| Formula | Space group | Functional | Density [g/cm³] | Energy above competing phases [meV/atom] | Cohesive energy [eV/atom] | States at Fermi level [per eV per atom] |
|---|---|---|---|---|---|---|
| MgZrAs<sub>2</sub> | P6<sub>3</sub>mc | r2SCAN meta-GGA | 5.29 | 17 | 4.28 | 0.23 |